DFT results

[r2SCAN] B11C3N10 (P-6m2): incompressibility = 127 GPa
[r²SCAN+rVV10] Gd₃NTe₃ (P2₁/c): volume per atom = 28.7 A^3/atom
[r2SCAN] Ba2HfO4 (I4/mmm): static dielectric constant = 29.1
[r2SCAN] La₆Ni₁₀Br (Cmmm): volume per atom = 20.8 A^3/atom